Calculated properties

Compound; Symmetry; Case; Functional; Ionization energy [eV]; measured
BaLa2Ta2N6 (001) surface; #139; -; DFT (r2SCAN); 1.04; -
AuGa5Te8 (001) surface; #111; -; r2SCAN+rVV10; 4.89; -
Ga4SnSb2S (102) surface; #121; -; r2SCAN+rVV10; 4.90; -
Ba3Sc2O6 (001) surface; #139; -; DFT (r2SCAN); 4.01; -
HgZnSn2Sb4; I-4; (100) surface; RPBE; 4.62; -
CdGeN2; Pmc21; (010) surface; DFT (r2SCAN); 4.68; -
Sr2AgScO4 (110) surface; #123; -; DFT (r2SCAN); 5.29; -
MgAl2Te4 (100) surface; #82; -; DFT (r2SCAN); 5.63; -
rock-salt PbTe (100) surface; #225; -; r2SCAN+rVV10; 4.74; PbTe (Fm-3m): ionisation energy 5 eV (sum of gap and electron affinity)
BaZn(SeO3)2 (010) surface; #14; -; r2SCAN+rVV10; 6.34; -
SnNb2O6 (100) surface; #15; -; DFT (r2SCAN); 5.45; -
berlinite (AlPO4); -; (01-12) surface plane; r2SCAN+rVV10; 8.27; -
beta-Zr2O(PO4)2 (100) surface; -; -; DFT (r2SCAN); 7.75; -
Ag2HgSiSe2S2 (100) surface; #5; -; DFT (r2SCAN); 5.13; -
CsCuSe4 (001) surface; #19; -; DFT (r2SCAN); 3.88; -
2H-TaSe2 (0001) surface; #194; -; r2SCAN+rVV10; 5.71; -